BiSiTe3 in P-31m by HSE06 + SOC => undoped Seebeck coefficient with scattering by density of states (300 K) -468 μV/K, undoped Seebeck coefficient with scattering by density of states (600 K) -283 μV/K, undoped Seebeck coefficient with scattering by density of states (900 K) -199 μV/K
TiP-type HfP by r2SCAN + SOC (remark: The undoped crystal's own electrons and holes change the coefficient by 10 μV/K or more up to 10²¹ per cm³ at 300 K, up to 10²¹ at 600 K and up to 10²¹ at 900 K, and the second set's often at heavier doping and lower temperature too. Those values, of which some even have their sign reversed, hang on the overlap, and on giving electrons and holes the same relaxation time. r2SCAN can close a real gap) => undoped Seebeck coefficient with scattering by density of states (300 K) -7 μV/K, undoped Seebeck coefficient with scattering by density of states (600 K) -12 μV/K, undoped Seebeck coefficient with scattering by density of states (900 K) -12 μV/K
MgSb2Se4 in C2/m by r2SCAN + SOC (remark: The undoped crystal's own electrons and holes change the coefficient by 10 μV/K or more up to 10¹⁸ per cm³ at 900 K, and the second set's often at heavier doping and lower temperature too. Those values hang on the gap, and on giving electrons and holes the same relaxation time. r2SCAN usually makes a gap too narrow. HSE06 gives these bands a gap of 1.21 eV) => undoped Seebeck coefficient with scattering by density of states (600 K) -677 μV/K, undoped Seebeck coefficient with scattering by density of states (900 K) -454 μV/K
Mg3Hg2Se5 in I-4m2 by r2SCAN + SOC (remark: The undoped crystal's own electrons and holes change the coefficient by 10 μV/K or more up to 10¹⁸ per cm³ at 900 K, and the second set's often at heavier doping and lower temperature too. Those values hang on the gap, and on giving electrons and holes the same relaxation time. r2SCAN usually makes a gap too narrow. HSE06 gives these bands a gap of 1.35 eV) => undoped Seebeck coefficient with scattering by density of states (600 K) -774 μV/K, undoped Seebeck coefficient with scattering by density of states (900 K) -510 μV/K